Simulation summary

Co2SSb2O (space group Pm) (-1.5% biaxial strain in the (010) plane) was studied in PET-OMAD-S (machine-learned potential), where its E_strained − E_unstrained equals 4.625 meV atom⁻¹ and its average in-plane normal stress (+ tensile, − compressive) equals -3.288 GPa.

zinc-blende indium(III) phosphide (+2.4% biaxial strain in the (110) plane, other dimensions held) was studied in Vashishta (force field), where its E_strained − E_unstrained equals 14.12 meV atom⁻¹ and its average in-plane normal stress (+ tensile, − compressive) equals 3.488 GPa.

Within SevenNet-l3i5+D3(BJ) (machine-learned potential), tungsten disulphide (WS₂) (space group P6₃/mmc) (+4.5% biaxial strain in the (0001) plane) is found to have an E_strained − E_unstrained of 58.33 meV atom⁻¹ and an average in-plane normal stress (+ tensile, − compressive) of 11.18 GPa.

Within DFT (r2SCAN), Pb2Sn2TeSSe2 (space group P4/mmm) (-0.75% biaxial strain in the (100) plane) is found to have an E_strained − E_unstrained of 0.998 meV atom⁻¹ and an average in-plane normal stress (+ tensile, − compressive) of -0.732 GPa.

Within DFT (PBEsol), TbCuIn (space group P6̄2m) (-1.5% biaxial strain in the (0001) plane) (remark: doubtful) is found to have an E_strained − E_unstrained of 2.885 meV atom⁻¹.

Within GFN1-xTB (tight binding), Ga₂PAs (space group P3m1) (+3% biaxial strain in the (0001) plane) is found to have an E_strained − E_unstrained of 17.24 meV atom⁻¹ and an average in-plane normal stress (+ tensile, − compressive) of 3.745 GPa.

Within SevenNet-0 (machine-learned potential), Cu₂PbSnTe₄ (space group I4̄) (+1.6% biaxial strain in the (100) plane) is found to have an E_strained − E_unstrained of 1.307 meV atom⁻¹ and an average in-plane normal stress (+ tensile, − compressive) of 0.394 GPa.

Within MACE-MPA-0+D3(BJ) (machine-learned potential), zirconium titanate (ZrTiO₄) (space group I4̄m2) (-3% biaxial strain in the (001) plane, other dimensions held) is found to have an E_strained − E_unstrained of 34.77 meV atom⁻¹ and an average in-plane normal stress (+ tensile, − compressive) of -15.16 GPa.

Ge₂Si (space group C2/m) (+0.5% biaxial strain in the (010) plane) was studied in DFT (PBEsol), where its E_strained − E_unstrained equals 0.595 meV atom⁻¹ and its average in-plane normal stress (+ tensile, − compressive) equals 0.880 GPa.

A sheet of GaSe (+1.5% biaxial strain in its plane) was studied in DFT (PBEsol), where its E_strained − E_unstrained equals 3.441 meV atom⁻¹ and its mean in-plane 2D stress (positive = tensile) equals 1.313 N/m.

cubic cesium lead tribromide (+5.4% shear strain between [110] and [001]) was studied in DFT (PBEsol), where its E_strained − E_unstrained equals 1.500 meV atom⁻¹ and its σ_shear equals 0.222 GPa.

LaLuAl₂O₆ (space group I4̄2m) (+2% uniaxial strain along [110]) was studied in MACE-MPA-0 (machine-learned potential), where its E_strained − E_unstrained equals 2.955 meV atom⁻¹ and its uniaxial stress (tension positive) equals 4.383 GPa.